Compound & Space group & System & Method & Remark & Result \\
\hline
a-Al₂O₃ with OH coverage of 7.2 nm⁻² & - & C atom (bonded to 3 H and S) of intact adsorbed MeSO3H, adsorption density 0.90 nm⁻² & r2SCAN+rVV10 & one small patch, and a learned potential made the glass; the surface is metastable, as it has a lower form; at best metastable, as a reacted form is lower & length of the C–H bond 1.09 Å; length of the C–S bond 1.75 Å; height relative to the topmost heavy atom of the surface before adsorption 1.9 Å \\
polar Pca2₁ phase of ZrO₂ with 3.12 cat.% Ca and compensating vacancies on 1.56% of O sites & - & single-domain (001) epitaxial film at +3% in-plane biaxial strain, single Zr₃₁CaO₆₃ SQS, 1 ∥ long axis, 3 ∥ polarization defined relative to the fluorite phase & DFT (LDA) & not checked against measurements & effective piezoelectric coefficient d33,f of a clamped film along the film normal -7.76 pm/V \\
gaseous ZnH2⁺ & - & doublet, cation of: zinc dihydride & ωB97X-D3(BJ) & - & E_ZPE 0.167 eV \\
bare Cu(111) as against amorphous HfO₂ with 6.7 × 10¹⁴ OH/cm² & - & initial uptake of methoxo(methyl)bis(methylcyclopentadienyl)hafnium after the inhibitor (dimethylamino)trimethylsilane (100 Pa; a full layer wherever it stays), precursor pressure of 10 Pa & transition-state theory on optB88-vdW//r2SCAN+rVV10 (no better than guessing on published processes) & r2SCAN+rVV10 missed its lab check on sticking probabilities; first steps on ideal surfaces, not a film's selectivity; one patch of a glass that a learned potential made; the limits are for a further step that takes 1 s or no time; this approach missed its lab check on selectivity; uptake on Cu(111) may be too high; uptake on HfO2 is rough & lower limit of log10 of the uptake-rate ratio Cu(111)/HfO₂ at 150 °C 12.6; lower limit of log10 of the uptake-rate ratio Cu(111)/HfO₂ at 250 °C 10.3; maximum log10 ratio of uptake rates, Cu(111) over HfO₂, at 150 °C (upper bound) 20.8; maximum log10 ratio of uptake rates, Cu(111) over HfO₂, at 250 °C (upper bound) 16.9 \\
bare monoclinic HfO2(-111) & - & ordered monolayer of the phosphonic acid C11H26NO3P (R-PO(OH)2 → RPO3H* + H*, R = 11-aminoundecyl, H* on a surface anion), 4.58 molecules per nm², 2 per cell & rev-vdW-DF2 & not checked against measurements; a proton has passed between the heads, so the equation gives their average form & average reaction energy per adsorbate (uncoated surface and gas as reference, negative = favourable) -3.56 eV; energy change per unit area on reaction of the gas with the uncoated surface (negative if energy is released) -16.3 eV/nm² \\
reconstructed, initially bare β-Ga₂O₃(010) surface with 0.7 HCl/nm² adsorbed & - & cell area 1.37 nm² & r2SCAN+rVV10 & a rebuilt layer, which a real surface needn't reach & vacuum level shift relative to the unmodified surface, referenced to the electrostatic potential deep in the slab -0.21 eV \\
gaseous Rh(CO)(NCMe) & - & name: (acetonitrile)(carbonyl)rhodium & ωB97M-V//ωB97X-D3(BJ) & not checked against measurements; a ground state's spin is unsure & adiabatic ionization potential 6.55 eV \\
beta-Si₃N₄ & P6₃/m, no. 176 & Y at the Si position (Y_Si), -1 charge state, 1 × 10²⁰ defects per cm³, excluding phonon scattering by free carriers & PBEsol (partly with r2SCAN force constants) + T-matrix and Boltzmann transport & the same calculation in r2SCAN missed its lab check on dopants that give free carriers; the defect's scattering is probably a little low; this method makes the pure crystal's conductivity far too high & average inverse relaxation time for phonon-defect scattering at 2 THz 15 ns⁻¹; average inverse relaxation time for phonon-defect scattering at 3 THz 320 ns⁻¹; average inverse relaxation time for phonon-defect scattering at 4 THz 440 ns⁻¹; average inverse relaxation time for phonon-defect scattering at 6 THz 210 ns⁻¹; average inverse relaxation time for phonon-defect scattering at 8 THz 190 ns⁻¹; average inverse relaxation time for phonon-defect scattering at 12 THz 140 ns⁻¹ \\
bare (101̄0) surface of GaN & - & etch step CH2F2(g) → CH2F (on 1 N) + F (on 1 Ga) (CH2F2 breaking its C-F bond), in-plane cell area of 0.99 nm² & r2SCAN+rVV10 & not checked against measurements & activation energy Ea with respect to the adsorbed reactant state 1.40 eV; energy of the transition state with respect to the infinitely separated reactants 0.68 eV; activation energy of the reverse reaction 3.39 eV; overall forward barrier (maximum energy rise between any two states in reaction order) 1.40 eV \\
CsCl-type ScAg & - & (001) single crystal, transport along [100], fully diffuse surface scattering (p = 0) & r2SCAN + a Boltzmann size-effect model & not checked against measurements; its bulk resistivity comes from a calculation that missed its lab check & thin-film resistivity at 295 K and 5 nm thickness 24.4 micro-ohm cm; thin-film resistivity at 295 K and 10 nm thickness 21.8 micro-ohm cm; thin-film resistivity at 295 K and 20 nm thickness 20.4 micro-ohm cm \\
2H-MoS2 (P63/mmc) with As on 1% of the S sites (3.7×10²⁰ cm⁻³) & - & bulk layered crystal, periodic array of neutral dopants, at the undoped r2SCAN+rVV10 lattice & r2SCAN on r2SCAN+rVV10 geometries & the same calculation in HSE06 missed its lab check & spin-orbit-induced change in the Drude effective mass of the dopant-free host with the same number of holes in rigid bands 0.0 % \\
BuSH adsorbed on Ru(0001), with a quarter layer of O in hcp hollows (2×2) & - & coverage 0.99 × 10¹⁴ cm⁻², molecular state & vdW-DF2 & - & shortest S_ads–Ru_surf bond distance 2.55 Å \\
low-density amorphous structure of InGaZnO₄ at 4.75 grams per cubic centimetre & - & In atom (neighbours O at 2.07, 2.10, 2.14, 2.22 and 2.24 Å; nearest metal Zn at 3.17 Å; 4.54 Å from the defect) at an O vacancy (charge +1; the missing O was bonded to 2 In and 1 Ga; nearest metals Ga at 1.8 Å, In at 2.3 Å, In at 2.6 Å, Zn at 2.7 Å and Ga at 3.1 Å) & LAK on r2SCAN geometries & not checked against measurements; a learned potential made the glass; the isotropic part lacks core polarization; this form is never the stable one in HSE06 & Fermi contact term for ¹¹⁵In 69.1 MHz; ¹¹⁵In hyperfine coupling tensor principal component (smallest in magnitude) 67.5 MHz; ¹¹⁵In A-tensor principal value (middle by absolute value) 68.0 MHz; largest-magnitude principal value of the ¹¹⁵In hyperfine tensor 71.9 MHz \\
aqueous-phase reaction of two molecules of HF with the Si model cluster Si(OH)₃-SiH₃ that breaks the Si–Si bond & - & associative route in 1 M pre-associated etchant with 3 extra explicit solvent waters & ωB97M-V/C-PCM//B3LYP-D4 & this method missed its lab check; the change with temperature is unreliable & log10 of the per-bond transition state theory rate in s⁻¹ at 80 °C with 1 M preformed etchant complex -1.9 \\
L12 YTl₃ & - & - & RPBE + Boltzmann transport with electron-phonon scattering & the same calculation in r2SCAN missed its lab check on Hall coefficients for a constant mean free path & ordinary low-field Hall coefficient RH at 295 K (negative for electrons) -2.66 ×10⁻¹⁰ m³/C; phonon-limited μH(295 K) 12 cm² V⁻¹ s⁻¹ \\
a-SiO₂ surface at a coverage of 4.1 OH/nm² & - & band of the Si-O stretch of OH bonded to Si (mixed with the motion of the slab's own bonds; one mode per cell) at the reacting site after the step O-H* + (O)2HfCl2* → (O)3HfCl* + HCl (earlier: HfCl4 binds at O-H and loses Cl as HCl, then the grafted group loses Cl as HCl to another O-H), simulation cell of 1.5 nm² & DFT-PBEsol & not checked against measurements; one small patch, and a learned potential made the glass; the product may have lower forms & integrated IR absorption intensity per cell, polarised along the surface normal 24 km/mol \\